Calculated properties

With PET-OMat-S (machine-learned potential), we obtain for ZrTiSi₂ (010) (Pmc2₁) (5.1-Å-thick slab) a surface energy of 2.1 J/m2.

Calculations on Ga₂AlPAs₂ (112̄0) (P3m1) (4.0-Å-thick slab) with SevenNet-l3i5 (machine-learned potential) yield a surface energy of 0.5 J/m2.

With PBEsol, we obtain for CoCu (112̄0) (P6̄m2) (7.5-Å-thick slab) (remark: doubtful: it includes the strain energy of another functional's geometry) a surface energy of 2.7 J/m2.

With MACE-MPA-0 (machine-learned potential), we obtain for SnO₂ (0001) (P3₂21) (10.4-Å-thick slab) a surface energy of 0.4 J/m2.

Calculations on the (100) surface of HInO2 (Pmn21) (10.0 Å film) with PBEsol (remark: doubtful: it includes the strain energy of another functional's geometry) yield a surface energy of 1.2 J/m2.

Calculations on the (100) surface of Cu3Al (Pmmn) (6.3 Å film) with LDA (remark: doubtful: it includes the strain energy of another functional's geometry) yield a surface energy of 1.7 J/m2.

With PBEsol, we obtain for ScInN₂ (112̄0) (P3m1) (7.1-Å-thick slab) a surface energy of 1.5 J/m2.

With CHGNet 0.3.0 (machine-learned potential), we obtain for MgCdZn₂O₄ (010) (Amm2) (11.8-Å-thick slab) a surface energy of 1.7 J/m2.

With SCC-DFTB (tight binding), we obtain for Ag (110) (Fm3̄m) (4.4-Å-thick slab) a surface energy of 1.3 J/m2. In experiments on Ag (Fm-3m), the mean surface energy is 1.14 J/m² (crystal-vapor).

Calculations on In₂Ga₂AlSb₅ (112̄0) (R3m) (9.0-Å-thick slab) with PET-MAD-S 1.6 (machine-learned potential) yield a surface energy of 0.5 J/m2.

Calculations on La₃Sc (0001) (P6₃/mmc) (8.5-Å-thick slab) with LDA yield a surface energy of 1.0 J/m2.

Calculations on orthorhombic MgGeN₂ (100) (10.9-Å-thick slab) with MACE-MPA-0 (machine-learned potential) yield a surface energy of 1.7 J/m2.